Simulation summary

* Ga2Ni3Nb (P4/mmm): r2SCAN meta-GGA imaginary dielectric function ε2 (interband only) at 3 eV 12, imaginary dielectric function ε2 (interband only) at 5 eV 11
* CoFeLaC2 (I-4m2): r2SCAN meta-GGA imaginary dielectric function ε2 (interband only) at 3 eV 12, imaginary dielectric function ε2 (interband only) at 5 eV 10
* In4RuY (Pmma): r2SCAN meta-GGA imaginary dielectric function ε2 (interband only) at 3 eV 18, imaginary dielectric function ε2 (interband only) at 5 eV 9.0
* Ga2Au6Y (C2/m): r2SCAN meta-GGA imaginary dielectric function ε2 (interband only) at 3 eV 9.8, imaginary dielectric function ε2 (interband only) at 5 eV 6.1
* Re3P4 (C2/m): r2SCAN meta-GGA imaginary dielectric function ε2 (interband only) at 0.5 eV 30, imaginary dielectric function ε2 (interband only) at 0.75 eV 18, imaginary dielectric function ε2 (interband only) at 1 eV 13, imaginary dielectric function ε2 (interband only) at 1.25 eV 12, imaginary dielectric function ε2 (interband only) at 1.5 eV 13, imaginary dielectric function ε2 (interband only) at 2 eV 15
* Sc2Zn6Sn3 (P-62m): r2SCAN meta-GGA imaginary dielectric function ε2 (interband only) at 0.5 eV 10, imaginary dielectric function ε2 (interband only) at 0.75 eV 28, imaginary dielectric function ε2 (interband only) at 1 eV 36, imaginary dielectric function ε2 (interband only) at 1.25 eV 40, imaginary dielectric function ε2 (interband only) at 1.5 eV 52, imaginary dielectric function ε2 (interband only) at 2 eV 40
* Rh6NbHf (P4/mmm): r2SCAN meta-GGA imaginary dielectric function ε2 (interband only) at 0.5 eV 34, imaginary dielectric function ε2 (interband only) at 0.75 eV 36, imaginary dielectric function ε2 (interband only) at 1 eV 48, imaginary dielectric function ε2 (interband only) at 1.25 eV 37, imaginary dielectric function ε2 (interband only) at 1.5 eV 38, imaginary dielectric function ε2 (interband only) at 2 eV 35
* Cd4Au2Ag (R-3m): r2SCAN meta-GGA imaginary dielectric function ε2 (interband only) at 0.5 eV 113, imaginary dielectric function ε2 (interband only) at 0.75 eV 67, imaginary dielectric function ε2 (interband only) at 1 eV 31, imaginary dielectric function ε2 (interband only) at 1.25 eV 22, imaginary dielectric function ε2 (interband only) at 1.5 eV 13, imaginary dielectric function ε2 (interband only) at 2 eV 4.8